Calculated properties

rhombohedral KIrS2 (R3m, no. 160)
functional: r2SCAN+SOC
mean electron effective mass: 0.45 m_e

monoclinic MgCdZn4O6 (C2/m, no. 12)
functional: WC
mean electron effective mass: 0.19 m_e

Al2MoO6 (P42/mnm)
functional: DFT-r2SCAN
mean electron effective mass: 1.04 m_e

monoclinic MgMnF4 (C2/c, no. 15)
functional: DFT-PBEsol
mean electron effective mass: 0.50 m_e

orthorhombic SrCaGeS4 (Fdd2, no. 43)
functional: LMBJ
mean electron effective mass: 0.65 m_e

monoclinic ordered HgAl1.5Ga0.5Se2Te2 (C2, no. 5)
functional: DFT-PBEsol
mean electron effective mass: 0.14 m_e

Cu3VSTe3 (R3m)
functional: DFT (LDA)
remark: doubtful
mean electron effective mass: 1.41 m_e

rhombohedral Cs5CuSb2 (R-3m, no. 166)
functional: r2SCAN+rVV10
mean electron effective mass: 0.47 m_e

cubic MgTiIrGa (F-43m, no. 216)
functional: GAM
mean electron effective mass: 1.03 m_e

orthorhombic Al2ZrO5 (Cmcm, no. 63)
functional: DFT-PBEsol
mean electron effective mass: 1.46 m_e

tetragonal Ba8SbAs3H4 (I4mm, no. 107)
functional: DFT-r2SCAN
mean electron effective mass: 0.28 m_e

rhombohedral ZrSe2 (zirconium diselenide) (R-3m, no. 166), 2D sheet, 2-layer slab
functional: HSE06+D3
remark: doubtful
mean electron effective mass: 0.38 m_e

orthorhombic CdSnSCl2 (Cmcm, no. 63)
functional: MS-B86bl
remark: doubtful
mean electron effective mass: 0.83 m_e

tetragonal KHI2 (I4/mcm, no. 140)
functional: vdW-DF3-opt1
mean electron effective mass: 0.80 m_e

Ba2Sr2SeTe3 (Cmmm)
functional: HLE17
remark: doubtful
mean electron effective mass: 0.47 m_e

orthorhombic MgIn2Te4 (magnesium indium telluride) (Ama2, no. 40)
functional: DFT-r2SCAN
mean electron effective mass: 0.15 m_e